Simulation summary

Q: What does ωB97M-V//ωB97X-D3(BJ) give for gaseous ZrF4(SMe2) (name: (dimethyl sulfide)tetrafluorozirconium)?
A: The S 3p character of the vertically ionized orbital is 78 %, the H 1s character of the vertically ionized orbital is 11 %, the F 2p character of the vertically ionized orbital is 4 % and the √⟨r²⟩ of the orbital emptied upon vertical ionization is 1.7 Å.

Q: What does ωB97M-V//ωB97X-D3(BJ) give for gaseous BH2(SMe) (name: (methanethiolato)borane)?
A: The S 3p character of the vertically ionized orbital is 74 %, the B 2p character of the vertically ionized orbital is 16 %, the H 1s character of the vertically ionized orbital is 6 % and the √⟨r²⟩ of the orbital emptied upon vertical ionization is 1.5 Å.

Task: estimate the ωB97M-V//ωB97X-D3(BJ) result for gaseous BBr2(SH) (name: dibromo(sulfanyl)borane).
Answer: S 3p character of the vertically ionized orbital 70 %, Br 4p character of the vertically ionized orbital 28 % and √⟨r²⟩ of the orbital emptied upon vertical ionization 1.9 Å

Q: What does ωB97M-V//ωB97X-D3(BJ) give for gaseous NbCl4(SMe) (name: tetrachloro(methanethiolato)niobium)?
A: The S 3p character of the vertically ionized orbital is 74 %, the Cl 3p character of the vertically ionized orbital is 12 %, the Nb 4d character of the vertically ionized orbital is 7 %, the H 1s character of the vertically ionized orbital is 4 % and the √⟨r²⟩ of the orbital emptied upon vertical ionization is 1.8 Å.

Q: What does ωB97M-V//ωB97X-D3(BJ) give for gaseous SnCl3(StBu) (name: (tert-butanethiolato)trichlorotin)?
A: The S 3p character of the vertically ionized orbital is 86 %, the C 2p character of the vertically ionized orbital is 4 % and the √⟨r²⟩ of the orbital emptied upon vertical ionization is 1.6 Å.

Task: estimate the ωB97M-V//ωB97X-D3(BJ) result for gaseous SeH(SMe) (name: hydrido(methanethiolato)selenium).
Answer: S 3p character of the vertically ionized orbital 71 %, Se 4p character of the vertically ionized orbital 17 %, H 1s character of the vertically ionized orbital 8 % and √⟨r²⟩ of the orbital emptied upon vertical ionization 1.7 Å

Q: What does ωB97M-V//ωB97X-D3(BJ) give for gaseous ScCl3(SMe2) (name: trichloro(dimethyl sulfide)scandium)?
A: The S 3p character of the vertically ionized orbital is 74 %, the H 1s character of the vertically ionized orbital is 10 %, the Sc 3d character of the vertically ionized orbital is 4 % and the √⟨r²⟩ of the orbital emptied upon vertical ionization is 1.7 Å.

Q: What does ωB97M-V//ωB97X-D3(BJ) give for gaseous YCl2(SMe) (name: dichloro(methanethiolato)yttrium)?
A: The S 3p character of the vertically ionized orbital is 82 %, the Y 4d character of the vertically ionized orbital is 8 %, the H 1s character of the vertically ionized orbital is 5 % and the √⟨r²⟩ of the orbital emptied upon vertical ionization is 1.5 Å.

Task: estimate the ωB97M-V//ωB97X-D3(BJ) result for gaseous AsCl2(SH) (name: dichloro(sulfanyl)arsine).
Answer: S 3p character of the vertically ionized orbital 62 %, Cl 3p character of the vertically ionized orbital 18 %, As 4p character of the vertically ionized orbital 11 %, As 4s character of the vertically ionized orbital 7 % and √⟨r²⟩ of the orbital emptied upon vertical ionization 2.0 Å

Task: estimate the ωB97M-V//ωB97X-D3(BJ) result for gaseous ZnEt(SH) (name: ethyl(sulfanyl)zinc).
Answer: S 3p character of the vertically ionized orbital 97 % and √⟨r²⟩ of the orbital emptied upon vertical ionization 1.4 Å

Task: estimate the ωB97M-V//ωB97X-D3(BJ) result for gaseous LaCl3(SMe2) (name: trichloro(dimethyl sulfide)lanthanum).
Answer: S 3p character of the vertically ionized orbital 76 %, H 1s character of the vertically ionized orbital 11 % and √⟨r²⟩ of the orbital emptied upon vertical ionization 1.7 Å